Simulation summary

compound; symmetry; system; theory; remark; result
NdCoSi3; I4mm; -; DFT (PBEsol); -; "average DOS within approximately ±0.2 eV of the Fermi level 1.152 states/eV per atom; spin polarization near the Fermi level 71.76 %; maximum atom-resolved spin moment 3.096 Bohr magnetons"
(110) Ti2TaIr surface; P4/mmm; 6.5 Å thick; HSE06 hybrid DFT; -; average DOS within approximately ±0.2 eV of the Fermi level 0.560 states/eV per atom
(101) Y5PdIn4 surface; P4/mmm; 10.3 Å thick; DFT (PBEsol); -; average DOS within approximately ±0.2 eV of the Fermi level 0.904 states/eV per atom
(010) La3NPBi surface; P2_1/m; 6.5 Å thick; optPBE-vdW; -; average DOS within approximately ±0.2 eV of the Fermi level 0.468 states/eV per atom
Sr2CaAg6; -; (10-10) film, ~7 Å slab cut parallel to {11-20} of the hexagonal parent structure, with Au occupying the outermost Ag sites; GAM; -; average DOS within approximately ±0.2 eV of the Fermi level 0.344 states/eV per atom
Cr2Mn3Al; P4/mmm; -; HSE06 hybrid DFT; -; average DOS within approximately ±0.2 eV of the Fermi level 0.253 states/eV per atom
BiSb3Te6; Imm2; (100) surface, 4.3 Å film; DFT (PBEsol); doubtful; average DOS within approximately ±0.2 eV of the Fermi level 0.401 states/eV per atom
(10-11) Y3Co2 surface; P-3m1; 9.8 Å thick; r2SCAN meta-GGA; -; average DOS within approximately ±0.2 eV of the Fermi level 0.752 states/eV per atom
V5Pd; C2/m; (100) surface, 13.3 Å film; r2SCAN meta-GGA; -; average DOS within approximately ±0.2 eV of the Fermi level 0.928 states/eV per atom
SrNiCu2; R-3m; (10-10) surface, 3.6 Å film; r2SCAN+rVV10; -; average DOS within approximately ±0.2 eV of the Fermi level 0.907 states/eV per atom
TiAl5; C2/m; -; vdW-DF-cx; -; average DOS within approximately ±0.2 eV of the Fermi level 0.694 states/eV per atom
(110) MgLa2Al surface; P4/mmm; 10.7 Å thick; vdW-DF-cx; doubtful: the cells may differ in a second way, such as a distortion that only some of them made, so their differences needn't come from the stated change; average DOS within approximately ±0.2 eV of the Fermi level 1.226 states/eV per atom
(100) LaRhNiGa2 surface; P4/nmm; 4.3 Å thick; r2SCAN meta-GGA; doubtful; average DOS within approximately ±0.2 eV of the Fermi level 0.462 states/eV per atom
RhSn2; -; (101) film, approx. thickness 11 Å, Ga instead of the outermost Sn; HSEsol; -; average DOS within approximately ±0.2 eV of the Fermi level 0.421 states/eV per atom
TaMo10; C2/m; (100) surface, 16.8 Å film; vdW-DF-C09; -; average DOS within approximately ±0.2 eV of the Fermi level 0.700 states/eV per atom
(11-20) YPd2ZnGa2 surface; P-3m1; 8.5 Å thick; r2SCAN meta-GGA; doubtful; average DOS within approximately ±0.2 eV of the Fermi level 0.443 states/eV per atom
(10-10) MgScGa surface; P6_3/mmc; 8.2 Å thick; HSE06 hybrid DFT; -; average DOS within approximately ±0.2 eV of the Fermi level 0.799 states/eV per atom
(101) Zr5Ti4Ir4 surface; I4/m; 11.9 Å thick; MS1; -; average DOS within approximately ±0.2 eV of the Fermi level 1.030 states/eV per atom
Ti2GaC; R3m; -; DFT (PBEsol); -; "average DOS within approximately ±0.2 eV of the Fermi level 0.322 states/eV per atom; Fermi-surface average of vF 4.468 10⁵ m/s"
(10-10) MgSc2N surface; P6_3/mmc; 13.9 Å thick; HSE06 hybrid DFT; -; average DOS within approximately ±0.2 eV of the Fermi level 0.623 states/eV per atom
(110) BaSr3Zn2 surface; P4mm; 5.5 Å thick; vdW-DF; doubtful; average DOS within approximately ±0.2 eV of the Fermi level 0.797 states/eV per atom
(110) B2 UAs surface; -; 14.6 Å thick; r2SCAN meta-GGA; -; "average DOS within approximately ±0.2 eV of the Fermi level 0.777 states/eV per atom; spin polarization near the Fermi level 81.87 %; maximum atom-resolved spin moment 2.809 Bohr magnetons"
LaAu2; -; (110) film, roughly 8 angstroms thick; HSE06 hybrid DFT; -; average DOS within approximately ±0.2 eV of the Fermi level 0.579 states/eV per atom
DyNi2Ge2; I4/mmm; -; DFT (PBEsol); -; "average DOS within approximately ±0.2 eV of the Fermi level 1.726 states/eV per atom; spin polarization near the Fermi level -61.67 %; maximum atom-resolved spin moment 4.739 Bohr magnetons"